clean copper (111) surface, reaction [C4H9S]* + HfCpCl3 → Cl* + [C4H9S]Hf(C5H5)Cl2 (HfCpCl3 = trichloro(cyclopentadienyl)hafnium) at a full inhibitor layer of butanethiol (bound by BuSH → C4H9S* + ½ H2; 6.1 per nm²), 1.48 nm² periodic slab model; optB88-vdW//r2SCAN+rVV10 (remark: not checked against measurements; a surface atom is drawn up, over an unknown barrier; an inhibitor lifts off the surface, over an unknown barrier; from a constrained structure, not a true saddle); ΔE‡ relative to the separated reactants: 2.20 eV; ETS − EIS, with the adsorbed state as initial state (IS): 2.73 eV
the gas-phase dissociative electron attachment e⁻ + TiMeF3 → TiF3 + CH3⁻; r2SCAN-D4//ωB97X-D3(BJ) (remark: not checked against measurements); Eth (thermochemical, 0 K): 2.66 eV
otherwise H-covered 4H-SiC(000-1) with bilayer steps, reaction PH2* → PH* + H* (decomposition of an adsorbed fragment; the group's H moves to a surface Si atom that is two bonds from its site) at two neighbouring atoms of a step's edge (Si-PH2 and bare Si), 2.62 nm² cell; HSE06-D3(BJ)//r2SCAN+rVV10 (remark: r2SCAN+rVV10 missed its lab check on barriers); activation energy Ea: 0.40 eV; reverse reaction barrier: 0.72 eV
a-In-Ga-O (cation ratio In:Ga = 3:1), In atom (bonded to 6 O; 3.84 Å from the defect) at interstitial H (charge -1; as H on metal; nearest metals Ga at 1.5 Å, In at 2.3 Å, In at 2.5 Å, In at 3.3 Å and Ga at 3.4 Å); r²SCAN (remark: such values missed their lab check, which had only other elements; a learned potential made the glass; usually not the lowest form at this charge; includes a lasting rearrangement of the glass); C_Q(¹¹⁵In): -130 MHz; quadrupole asymmetry parameter η: 0.45
H_i defect in amorphous In-Zn oxide, cation ratio In:Zn = 1:3, defect charge -1, H bridging two In at 2.00 and 2.09 Å, H to nearest O 2.56 Å; r²SCAN (remark: a learned potential made the glass; this method's wavenumbers just missed their lab check); highest harmonic vibrational frequency of H: 1228 1/cm; Bader charge on H: -0.51 e
V_O+2H complex in a-InGaZnO (In:Ga:Zn = 4:2:3), average over sites; HSE06 + transition-state theory with r2SCAN prefactors (remark: a learned potential made the glass; not checked against measurements; in r2SCAN it would probably ionise first at some sites); log10 hopping rate [s⁻¹], easiest (lowest-Ea) H hop among metals, charge 0, 100 °C: 4.4; log10 hopping rate [s⁻¹], easiest (lowest-Ea) H hop among metals, charge 0, 250 °C: 6.9; log10 hopping rate [s⁻¹], easiest (lowest-Ea) H hop among metals, charge 0, 400 °C: 7.8
ScAl7N8 (Cm), Si on Sc's site, an ordered alloy; DD-RSH-CAM (remark: this method missed its lab check on levels); emission bandwidth at 300 K for hole capture by a center of charge 0: 0.70 eV
Ta (Im-3m), [001]-oriented step edge on the (110) face, obtained from the unreconstructed stepped (310) surface with single-layer steps and 4.6 Å terraces; LDA on rescaled PBEsol geometries (remark: such dipoles came out smaller than the few measured ones); step dipole moment per repeat unit (positive when it reduces the work function): 0.393 D
hydroxylated β-Ga2O3(010), with 5.8 terminal OH and 5.8 bridging OH per nm², reaction OH* + EtSH → SEt* + H2O (surface group's replacement), 1.37 nm² cell; ωB97M-V//r2SCAN+rVV10 (remark: not checked against measurements); surface reaction barrier from the adsorbed reactant, E_act: 0.52 eV; ΔETS with reactants at infinite separation as reference: -0.22 eV; reverse activation barrier measured from the adsorbed final state: 0.56 eV; effective energy barrier including the desorption step (largest climb from any state to any later state): 0.56 eV
Na + Sn system (two neutral atoms in free space), head-on impact, CM-frame energies, lowest electronic state obtained; scalar-relativistic Hartree-Fock (remark: not checked against measurements); distance of closest approach at 1 eV: 2.157 Å; distance of closest approach at 3 eV: 1.935 Å; distance of closest approach at 10 eV: 1.591 Å; distance of closest approach at 30 eV: 1.281 Å; distance of closest approach at 100 eV: 0.999 Å; distance of closest approach at 300 eV: 0.752 Å
Mo (Im-3m), freestanding 0.73 nm thick membrane with (111) surface orientation, made, 8 atomic layers thick, top surface covered by an ordered hydrogen overlayer at 5.8 atoms nm⁻², T = 300 K, current ∥ [10-1]; RPBE on rescaled r2SCAN geometries (remark: not checked against measurements); Sharvin conductance per unit width with EF shifted by -0.2 eV: 5.77 G₀/nm; Sharvin conductance per unit width with EF shifted by -0.1 eV: 5.57 G₀/nm; Sharvin conductance per unit width with EF shifted by +0.1 eV: 4.84 G₀/nm; Sharvin conductance per unit width with EF shifted by +0.2 eV: 4.04 G₀/nm
amorphous Si3N4 with surface densities of 4.3 NH2 and 4.3 NH per nm², reaction N-H* + Hf(NEtMe)4 → N-Hf(NEtMe)3* + HNEtMe (Hf(NEtMe)4 = tetrakis(ethylmethylamido)hafnium), 2.33 nm² periodic slab model; optB88-vdW//r2SCAN+rVV10 (remark: not checked against measurements; its edge-sharing tetrahedra may be unusually reactive; one patch of a glass that a learned potential made; the slab has a lower form); ΔEr for forming the adsorbed products from the non-interacting reactants: -1.46 eV; reaction energy including product desorption, relative to the separated reactants: -0.83 eV; ΔE_rxn (separated reactants → separated products, surface annealed): -1.12 eV; desorption energy E_des of the gas-phase product: 0.63 eV
gaseous Rh(OAc)⁺, doublet, cation of: (acetato)rhodium; PBE0-D3(BJ)//ωB97X-D3(BJ); Eel(quartet) − Eel(doublet): 0.33 eV
single Zr atom on free-standing graphene with a six-atom vacancy (one ring removed) whose 6 edge atoms are substituted by N; r2SCAN+rVV10 (remark: this method missed its lab check); E_ads at the most favorable site, referenced to the isolated atom, positive for binding: 8.19 eV; relative energy of the deepest site (zero: Zr atom in its bulk): -2.23 eV; most favorable site energy, adatom on the perfect sheet as reference: -6.32 eV
α-cristobalite SiO2(101) with 4.9 F per nm², etch step (*O)SiF3 + CF2(g) → SiF3-CF2-*O (CF2 inserting into the Si-O back bond; once the site has reacted with 2 HF), 1.63 nm² cell; rev-vdW-DF2//r2SCAN+rVV10 (remark: r2SCAN+rVV10 missed its lab check on barriers); E(TS) − E(adsorbed reactants): 0.78 eV; saddle-point energy relative to the separated-reactant asymptote: 0.33 eV; activation energy of the reverse reaction: 1.32 eV
rutile TiO2/HfO2 (110) superlattice, layers alternately 2 and 2 cation planes thick, unstressed cell, SG P-1; DD-PBE0 on r2SCAN+rVV10 geometries (remark: not checked against measurements); calculated bandgap: 3.97 eV
orthorhombic Hf0.5Zr0.5O2 between W(001) electrodes, W atom (bonded to 1 O at 2.04 Å and 8 W at 2.60 to 3.27 Å; in the electrode's outer plane that the polarization points towards) in a stack; r²SCAN (remark: one small model of the interface); ground-state net Bader charge on the tungsten atom: 0.34 e
N on O's site in amorphous In-Ga-Zn oxide (In:Ga:Zn = 1:2:1), at an O site originally bonded to Ga at 1.85 Å, Ga at 1.86 Å, In at 2.22 Å; r²SCAN (remark: a learned potential made the glass; not checked against measurements, and a related check on crystals missed; one site in one model; includes a lasting rearrangement of the glass); reaction energy for filling the oxygen vacancy with ½N2 (charge state 0 → -1, Fermi level at the CBM, negative if favorable): -0.12 eV; reaction energy for filling the oxygen vacancy with ½N2 (charge state +2 → -1, Fermi level at the CBM, negative if favorable): 0.98 eV
wurtzite Al0.75Sc0.25N with 8.33% Y on the cation sublattice, (0001) film, +1% biaxial strain, one Al32Sc12Y4N48 SQS, single-domain; GGA-PBEsol (remark: the same calculation in r2SCAN+rVV10 missed its lab check); clamped-film piezoelectric coefficient d33,f along the film normal: 15.60 pm/V
Si at the Σ11 (113)[1-10] symmetric tilt grain boundary in fcc Al, substituting for Al, 1.08 solute atoms per nm²; PBEsol + Landauer transport (remark: the same calculation in r2SCAN missed its lab check on pure metals' clean boundaries; may not be converged); additional specific resistance due to the solute: 0.002 fΩ m²; RA product: 0.292 fΩ m²; mean electron reflection probability: 30.7 %; G/A (Landauer): 1.050 ×10¹⁵ S/m²
aqueous cleavage of the Si-N bond of SiF-NH at a corner of the cage Si4(NH)6, whose other corners bear H (a cluster model of silicon nitride) by water, 3 additional explicit water molecules, pure water, associative pathway, not the lowest one found; ωB97M-V/C-PCM//B3LYP-D4 (remark: this method missed its lab check; ωB97M-V's Si-N barriers are far below those from measured etch rates); Gibbs energy of activation at 25 °C taken as the largest increase from the reactants or any preceding minimum: 84.9 kJ/mol
amorphous InGaZnO4 of low density (5.24 g/cm³), O atom (bonded to 2 In and 1 Zn; 3.95 Å from the defect) at interstitial H (charge -1; as a hydroxyl; nearest metals In at 2.4 Å, In at 2.5 Å, Zn at 2.6 Å, Zn at 2.8 Å and Ga at 3.1 Å); HSE06 on r2SCAN geometries (remark: such values missed their lab check; a learned potential made the glass; metals trap two of the electrons, and in HSE06 such forms are almost never as stable as charge +1; includes a lasting rearrangement of the glass); ¹⁷O quadrupole coupling constant (C_Q): 6.16 MHz
gaseous CuF(vtms), name: fluoro(vinyltrimethylsilane)copper; ωB97M-V//ωB97X-D3(BJ); Cu 3d AO contribution to the ionized MO (vertical ionization): 67 %; F 2p AO contribution to the ionized MO (vertical ionization): 14 %; Cu 4s AO contribution to the ionized MO (vertical ionization): 11 %; C 2p AO contribution to the ionized MO (vertical ionization): 5 %; rms radius of the hole orbital for vertical ionization: 1.2 Å
ferroelectric o-phase (Pca21) Hf0.5Zr0.5O2 (111) layer between two grounded Ru (0001) contacts, 6 cation planes thick, ordered alloy, hcp Ru strained to fit the film, abrupt single-domain model, polarization counted from cubic fluorite, with 1/2 O added and 1/2 H added for each outermost cation at its top interface; LDA on r2SCAN+rVV10 geometries (remark: not checked against measurements; such voltages were far off in lab checks, mostly with the wrong sign); built-in voltage Vbi (top minus bottom electron barrier, D = 0): 0.34 V
KHg2 (Imma), r2SCAN-optimized geometry with lattice parameters a < b < c; r2SCAN + Boltzmann transport with a constant mean free path (remark: not checked against measurements); orbital magnetoresistance with the field perpendicular to the current (three-axis average, field × mean free path = 100 T nm): 1.8 %; orbital magnetoresistance with the field perpendicular to the current (three-axis average, field × mean free path = 1000 T nm): 42 %; orbital Δρ/ρ (B ∥ I, three-axis average, Bℓ = 100 T nm): 1.5 %; orbital Δρ/ρ (B ∥ I, three-axis average, Bℓ = 1000 T nm): 25 %
gas-phase reaction cyclo[C(CH3)CH2CH2CH2CH2CH] → cyclo[C(CH3)CH2CH2CH2CHCH] + H; ωB97M-V//PBE0-D3(BJ) (remark: not checked against measurements); enthalpy change for the reaction at 298 K: 347.6 kJ/mol
amorphous organosilica (SiCOH) with a quarter of its siloxane linkages replaced by Si-CH2-Si (represented by Si32C16O48H32), reaction Si-C + H2 → Si-H + H-C of one molecule with one Si-C bond, attack on Si bonded to 2 O and 2 C, cleaving one typical 1.86 Å bond to C that carries 2 H and 2 Si, at 107°, 110° and 115° to that bond; PBE0-D3(BJ) on r2SCAN+rVV10 geometries (remark: barely checked against measurements; the glass is a bond-switching model; other bonds change too; probably about 0.2 eV too low, to judge by coupled cluster on molecules); ETS (vs. free gas + empty glass): 2.92 eV; ETS − E(lowest state of the molecule beside the bond): 3.00 eV
BN (F-43m), P on B's site, neutral, 1e20 defects/cm³; r2SCAN + T-matrix and Boltzmann transport (remark: this method missed its lab check); mean inverse phonon lifetime at 3 THz from defect-induced force-constant changes alone: 0.20 ns⁻¹; mean inverse phonon lifetime at 4 THz from defect-induced force-constant changes alone: 0.68 ns⁻¹; mean inverse phonon lifetime at 6 THz from defect-induced force-constant changes alone: 4.3 ns⁻¹; mean inverse phonon lifetime at 8 THz from defect-induced force-constant changes alone: 21 ns⁻¹; mean inverse phonon lifetime at 12 THz from defect-induced force-constant changes alone: 110 ns⁻¹; mean inverse phonon lifetime at 16 THz from defect-induced force-constant changes alone: 120 ns⁻¹
gaseous Ru(Me-amd)⁻, quintet, anion of: (N,N'-dimethylacetamidinato)ruthenium; ωB97M-V//ωB97X-D3(BJ) (remark: the singlet is spin-contaminated, so the true gap may differ much); relative electronic energy of the singlet (quintet = 0): 0.42 eV
reaction Ti(CH3CH(CH2)CH3)F3* + H* → TiF3* + CH3CH(CH3)CH3* on Al-terminated γ-TiAl(110); harmonic transition-state theory on RPBE//rev-vdW-DF2 (remark: a much lower path may exist); 200 °C forward rate constant per site at unit coverages, log10(k/s⁻¹): 2.6; 300 °C forward rate constant per site at unit coverages, log10(k/s⁻¹): 4.5; 400 °C forward rate constant per site at unit coverages, log10(k/s⁻¹): 5.9
Ta2N (P-31m), Sn on N's site, the lowest of the inequivalent sites; optB86b-vdW on r2SCAN geometries (remark: not checked against measurements); Sn impurity formation energy, referenced to bulk Sn and N2: 10.18 eV
hydroxylated monoclinic HfO2(-111), with 2.3 terminal OH and 2.3 bridging OH per nm², reaction O-Hf(OMe)3* + H2O → O-Hf(OH)(OMe)2* + MeOH (co-reactant's ligand exchange; following O-H* + Hf(OMe)4 → O-Hf(OMe)3* + MeOH; the grafted Hf is bonded to two O of the surface), 1.31 nm² cell; transition-state theory on ωB97M-V//r2SCAN+rVV10 (remark: r2SCAN+rVV10 missed its lab check on barriers; the barrier may be largely the molecule's release from another site; the products lie above the transition state); common logarithm of the barrier-crossing frequency per free site, in s⁻¹, from the gas at 1 Torr and 300 °C: 3.5; common logarithm of the barrier-crossing frequency per free site, in s⁻¹, from the gas at 1 Torr and 400 °C: 3.3; log10 of the rate constant in s⁻¹ from the adsorbed state at 100 °C: -1.2; log10 of the rate constant in s⁻¹ from the adsorbed state at 200 °C: 1.9; log10 of the rate constant in s⁻¹ from the adsorbed state at 300 °C: 3.8; log10 of the rate constant in s⁻¹ from the adsorbed state at 400 °C: 5.2